DFT (r2SCAN) gives Ni2CaSi in R-3m an ε_2^inter(0.5 eV) of 4.8, an ε_2^inter(0.75 eV) of 2.8, an ε_2^inter(1 eV) of 3.4, an ε_2^inter(1.25 eV) of 7.3, an ε_2^inter(1.5 eV) of 13 and an ε_2^inter(2 eV) of 9.1.
DFT (r2SCAN) predicts that AlHf3O in Cmcm (remark: metallic, and in good metals electrons carry most of the heat) has a Pugh ratio (K/G) of 1.82, a longitudinal sound velocity v_L of 4.87 km s⁻¹, a shear-wave speed c_s of 2.74 km s⁻¹, a v_m of 3.05 km s⁻¹, a θ_D of 357 K and a κ_ph,min of 0.89 W/m·K.
DFT (r2SCAN) gives CaLa2YIr in P4/mmm a Bader volume averaged over Ca sites of 28.3 Å³, a Bader volume averaged over La sites of 36.3 Å³, a Bader volume averaged over Y sites of 36.8 Å³ and a Bader volume averaged over Ir sites of 43.4 Å³.
DFT (r2SCAN) gives SnGa2Zn2 in I4/mmm a DOS at E_F of 0.31 per eV per atom.
r2SCAN+U gives Mn2SO5H2 in Pnma a shortest H–O bond length of 0.97 Å, a shortest S–O bond length of 1.53 Å and a shortest Mn–O bond length of 2.14 Å.
DFT (r2SCAN) predicts that Ag2Ba8As in Cm has a cell volume per atom of 49.3 Å³ per atom.
DFT (r2SCAN) gives Hf2CuAu in P4mm a DOS at E_F of 0.54 per eV per atom.
DFT (r2SCAN) predicts that Pt9VTi2 in P4/mmm has a saturation magnetisation μ_0M_s of 0.12 T and a Fermi-level spin polarization of 40 %.
DFT (r2SCAN) gives RbNdC2O6 in C2/c a m_e* at 4° from the (100) plane normal of 0.91 m₀, an electron effective mass along [010] of 1.0 m₀ and an electron effective mass along a direction 4° from [001] of 2.8 m₀.
r2SCAN+U predicts that MgCu3O4 in Pmm2 has a cell volume per atom of 9.9 Å³ per atom.
DFT (r2SCAN) gives AlCo2Y2 in Immm a real part of the dielectric function at 633 nm of -1.5 and an ε_2 at 633 nm of 19.
r2SCAN+U+rVV10 predicts that W2Cs3OCl10 in I4/mmm has a Bader volume averaged over Cs sites of 36.0 Å³, a Bader volume averaged over W sites of 12.0 Å³, a Bader volume averaged over O sites of 13.9 Å³ and a Bader volume averaged over Cl sites of 31.3 Å³.